{"compound": "reaction Rh(EtCp)(chd)* → Rh(cyclo[C(CHCH3)CHCHCHCH])(chd)* + H* on Rh(111) precovered with 7.6 O per nm²", "system": "1.57 nm² cell, chd: 1,3-cyclohexadiene", "method": "rev-vdW-DF2", "remark": "the layer has a lower arrangement that the search missed; the barrier may be too high, as the path starts above the reactants' lowest state; counts from the reactant's rearranged layer; the top may be too high, as its layer is in a higher form than the reactant's; the search may have missed a lower arrangement of the layer", "length of the breaking C-H bond in the transition state [Å]": 1.50, "abs(ν_imag) at the TS, rigid slab [cm⁻¹]": 874, "total net Bader charge of the adsorbed species in the TS geometry [e]": 0.42, "ZPE correction to Ea,fwd [eV]": -0.20}
{"compound": "surface reaction Ni(CH2CHCH2)2* → Ni(CH2CHCH2)(CH2CHCH)* + H* on silicon-terminated NiSi2(111) precovered with 5.2 CH3/nm²", "system": "periodic surface cell of 1.15 square nanometres", "method": "rev-vdW-DF2", "length of the breaking C-H bond in the transition state [Å]": 1.56, "abs(ν_imag) at the TS, rigid slab [cm⁻¹]": 703, "total net Bader charge of the adsorbed species in the TS geometry [e]": -1.77, "ZPE correction to Ea,fwd [eV]": -0.21}
{"compound": "CH3CH2CH3* → CH3CH2CH2* + H* on Si-terminated ZrSi2(021) (c < a < b)", "method": "rev-vdW-DF2", "remark": "the barrier may be too low, as DFT didn't follow the whole path", "length of the breaking C-H bond in the transition state [Å]": 1.75, "abs(ν_imag) at the TS, rigid slab [cm⁻¹]": 341, "total net Bader charge of the adsorbed species in the TS geometry [e]": -0.77, "ZPE correction to Ea,fwd [eV]": -0.15}
{"compound": "reaction Ru(cymene)(tmm)* → Ru(cyclo[C(C(CH3)2)CHCHC(CH3)CHCH])(tmm)* + H* on Ru(0001) precovered with 3.8 NH per nm²", "system": "1.59 nm² cell, cymene: p-cymene, tmm: trimethylenemethane", "method": "rev-vdW-DF2", "length of the breaking C-H bond in the transition state [Å]": 1.45, "abs(ν_imag) at the TS, rigid slab [cm⁻¹]": 815, "total net Bader charge of the adsorbed species in the TS geometry [e]": -0.29, "ZPE correction to Ea,fwd [eV]": -0.14}
{"compound": "decomposition of surface-bound CH3N(CH)CH2CN(CH)CH3 to surface-bound CH3N(C)CH2CN(CH)CH3 and hydrogen adatom on Co(0001)", "method": "rev-vdW-DF2", "remark": "the program warned about an electronic state", "length of the breaking C-H bond in the transition state [Å]": 1.50, "abs(ν_imag) at the TS, rigid slab [cm⁻¹]": 646, "total net Bader charge of the adsorbed species in the TS geometry [e]": -1.04, "ZPE correction to Ea,fwd [eV]": -0.12}
{"compound": "reaction Ni(CH2CHCH2)(Cp)* → Ni(CH2CHCH)(Cp)* + H* on Ni/Si-terminated NiSi(010) (axes b < a < c)", "method": "rev-vdW-DF2", "length of the breaking C-H bond in the transition state [Å]": 1.49, "abs(ν_imag) at the TS, rigid slab [cm⁻¹]": 1249, "total net Bader charge of the adsorbed species in the TS geometry [e]": -1.57, "ZPE correction to Ea,fwd [eV]": -0.17}
{"compound": "cyclo[C(O)CH2CH2CHCHCH2CH2CH]* → cyclo[C(O)CH2CH2CCHCH2CH2CH]* + H* on Pt(111)", "method": "rev-vdW-DF2", "length of the breaking C-H bond in the transition state [Å]": 1.57, "abs(ν_imag) at the TS, rigid slab [cm⁻¹]": 761, "total net Bader charge of the adsorbed species in the TS geometry [e]": -0.05, "ZPE correction to Ea,fwd [eV]": -0.15}
{"compound": "CH3CH(CH3)NC(CH2)NCH(CH3)CH3* → CH3CH(CH3)NC(CH2)NC(CH3)CH3* + H* step on the (001) face of Al/Cu-terminated η2-CuAl, indexed with b < c < a", "method": "rev-vdW-DF2", "length of the breaking C-H bond in the transition state [Å]": 1.94, "abs(ν_imag) at the TS, rigid slab [cm⁻¹]": 414, "total net Bader charge of the adsorbed species in the TS geometry [e]": -1.91, "ZPE correction to Ea,fwd [eV]": -0.22}